Computed values

ordered Mg$_{0.75}$Zn$_{0.25}$SiO$_3$ in C2, #5 | PBEsol (remark: doubtful) | directional harmonic mean hole mass ⟨1/m$_h$*⟩⁻¹ 4.016 m_0
PtS$_2$ in P$\bar{3}$m1, #164 | optB88-vdW (remark: doubtful: it relaxed to a cell whose proportions differ from the given one's by over 8%) | effective mass of electrons 0.30 m_0
ordered Zr$_{0.25}$Ti$_{0.75}$O$_2$ in C222, #21, As dopant on an O site (site 2 of 3), 1 of 24 replaced | PBE | unit cell dimension a 5.461 Å | lattice constant b 10.54 Å | lattice parameter c 5.486 Å | mean dopant–neighbour distance over the 3 closest atoms 2.541 Å | ΔV/V (per-atom volumes) 5.753 %
ordered Al$_{0.75}$Ga$_{0.25}$As in P$\bar{4}$3m, #215 | r²SCAN | V/N 22.8 Å³/atom
PtPd$_2$Ni$_3$Si$_3$ in Amm2, #38 | PBEsol | V/N 12.4 Å³/atom
ordered Zr$_{1.5}$Ti$_{0.5}$N (010) in Amm2, #38, 11.5 Å thick film | PBE | workfunction 3.35 eV
zeta′-Ag$_2$Ga, Sn dopant on a Ga site (site 1 of 2), 1 of 9 replaced | r²SCAN | density of electronic states g(E) within roughly 0.4 eV on either side of the Fermi level 0.309 states/eV per atom
Ta$_5$W$_3$ in Im$\bar{3}$m, #229 | PBE | density of electronic states g(E) within roughly 0.4 eV on either side of the Fermi level 0.906 states/eV per atom
SnSi2Ge3 in I-4m2 | PBE (remark: doubtful: the gap is so narrow that the bands may be inverted) | effective mass of electrons 0.11 m_0
Cu$_2$WS$_2$Se$_2$ in Fmm2, #42 | rev-vdW-DF2 | directional harmonic mean hole mass ⟨1/m$_h$*⟩⁻¹ 0.682 m_0
HfSi$_7$C$_8$ in Pm, #6, N dopant on a C site (site 6 of 8), N doping level: 3.12% | PBEsol (remark: doubtful: the moment doesn't fit the electron count, so bands are partly filled on this k-mesh) | computed largest energy gap near the Fermi level 1.617 eV | computed occupied-unoccupied gap 0.000 eV
NiP$_3$ in Im$\bar{3}$, #204, neutral vacant P site, supercell size: 32 atoms | PBEsol | average outward breathing displacement of the defect's nearest neighbours -0.022 Å | maximum host-atom displacement 0.184 Å